crystal, case, functional, remark, result
otherwise H-passivated Si(110) surface, "reaction SiCl3* + H* → SiCl2* + HCl(g) (elimination from an adsorbed fragment; the group's Cl leaves with the other site's H, and its Si atom bonds to that site) at two bonded surface atoms (Ge-SiCl3 and Ge-H), calculated in a cell of 1.25 square nanometers", HSE06-D3(BJ)//r2SCAN+rVV10 with a ωB97M-V cluster correction, not checked against measurements; the saddle may be that of another motion, barrier height ΔE‡ 2.83 eV; reverse activation energy relative to the adsorbed products 0.47 eV
reaction NiO(EtCp)* → Ni(EtCp)* + O* on Ni(111), -, rev-vdW-DF2, -, "Ni–O distance in the transition state, breaking bond 2.38 Å; modulus of the imaginary harmonic frequency of the transition structure on a rigid slab 80 cm^-1; net charge on the adsorbate at the saddle point (Bader partitioning) -0.58 e; ZPE correction to Ea,fwd -0.01 eV"
F interstitial in 1:1:2 (In:Ga:Zn) amorphous In-Ga-Zn oxide, "averaged over sites, EF = CBM, ½F2 reference", DFT-HSE06, a learned potential made the glass; not checked against measurements, "E_form, charge state -1 -3.16 eV"
Ru(dmbd)(CO)3 adsorbed on Ru(0001) precovered with 10.1 H per nm², "1.59 nm² cell, dmbd: 2,3-dimethylbutadiene", rev-vdW-DF2, this method missed its lab check on clean surfaces; a ligand is bound by another atom than usual; an adsorbed state may be short-lived; the search may have missed a lower arrangement of the layer, "change in adsorbate binding energy from the clean surface (positive = weakened, negative = strengthened) 0.64 eV"
AlN(10-10) slab with 9.7 HCl per nm² adsorbed on its originally bare surface, "removal of one surface atom as AlCl3(g), simulation cell with a 0.93 nm² cross-section parallel to the surface", rev-vdW-DF2//r2SCAN+rVV10, "not checked against measurements; a rebuilt layer, which a real surface needn't reach; an upper bound", "energy of removal at the most favourable site found, using surface ligands where any are needed 1.04 eV"
V_O in an a-Al2O3 stack with Mo(110) electrodes on both sides and 6.2 excess O/nm², "within the amorphous Al2O3 layer, d = 6.0 Å from the electrode's outermost plane, interface 1, 3 Al neighbours, 8.9×10¹³ cm^-2", DFT-HSE06, one site in one model, defect charge state q at the Fermi level of the electrode 2 e; smallest Al-Al separation across the vacancy 3.35 Å
surface reaction H2O(ads) + O(ads) → 2 OH(ads) on Rh(211), -, harmonic transition-state theory on rev-vdW-DF2, "this method missed its lab check on barriers; the barrier may be too low, as DFT didn't follow the whole path; a lower minimum lies just before the saddle", "log10 k_fwd (s⁻¹ per site, unit coverages) at 200 °C 11.5; log10 k_fwd (s⁻¹ per site, unit coverages) at 300 °C 11.4; log10 k_fwd (s⁻¹ per site, unit coverages) at 400 °C 11.3"
amorphous In2O3, "O atom (bonded to 4 In; 2.54 Å from the defect) at interstitial H (charge -1; as H on metal; nearest metals In at 1.9 Å, In at 1.9 Å, In at 2.7 Å, In at 2.7 Å and In at 3.4 Å)", HSE06 on r2SCAN geometries, such values missed their lab check; a learned potential made the glass; usually not the lowest form at this charge; includes a lasting rearrangement of the glass, electric quadrupole coupling constant C_Q of the O-17 nucleus -2.35 MHz